Task: estimate the rev-vdW-DF2 result for an atomically thin sheet of rhombohedral indium(II) selenide (space group R3m) (N = 3 layers).
Answer: valence band maximum below the vacuum level 5.62 eV

Q: What does optB86b-vdW give for the (001) surface of fcc Ir (space group Fm-3m) (7.7 Å film)?
A: The WF is 5.80 eV.
As measured, it has a work function of 5.67 eV (fcc, single crystal, (001) face).

Q: What does DFT-PBE give for Pb replacing Bi (site 3 of 3) in rhombohedral AlBi₃O₆ (space group R3) (1-in-9 replacement)?
A: The substitution energy E_sub is 0.74 eV.

Task: estimate the DFT-PBE result for In replacing Au in cubic BeAu (space group P2₁3) (1-in-16 replacement).
Answer: electronic density of states near the Fermi level (within about 0.4 eV) 0.151 states/eV per atom

Q: What does DFT-PBE give for the (111) surface of fluorite-type CoSi2 (space group Fm-3m) (9.2 Å film)?
A: The WF is 5.06 eV.
When CoSi2 (Fm-3m) is measured, the work function is 4.4 eV (approximate mid-value of reported values).

Task: estimate the DFT-PBE result for the (10-10) hexagonal Cd₂MgSe₃ surface (space group P6₃mc) (film thickness 7.5 Å).
Answer: average nearest-neighbor distance ⟨dNN⟩ 2.579 Å, distance between the top and bottom atomic planes of the slab 5.632 Å and closest atom–atom distance 2.491 Å

Task: estimate the MACE-MPA-0 (machine-learned potential) result for monoclinic MoNbZr₂C₄ (space group C2/m) (remark: without LO-TO splitting).
Answer: highest-frequency Γ mode without LO–TO splitting 659 cm^-1

Task: estimate the DFT (LDA) result for Li2La2Si2Ge (space group Cmc21) (remark: doubtful: it includes the strain energy of another functional's geometry).
Answer: formation energy -0.68 eV per atom

Q: What does HSEsol give for monoclinic InScSi₂O₇ (space group C2)?
A: The calculated bandgap energy is 5.36 eV.

Task: estimate the DFT-PBE result for A15 Ta₃Ge.
Answer: electronic density of states near the Fermi level (within about 0.4 eV) 0.878 states/eV per atom

Q: What does MS2 give for a neutral Ge-on-Si antisite (site 4 of 4) in GeSi4C5 (space group P3m1) (40-atom cell, from the pure elements) (remark: doubtful: it includes the strain energy of another functional's geometry)?
A: The ΔEf is 1.14 eV.

Task: estimate the DFT-PBE result for a (110) film of Li (about 11 Å thick).
Answer: electronic density of states near the Fermi level (within about 0.2 eV) 0.524 states/eV per atom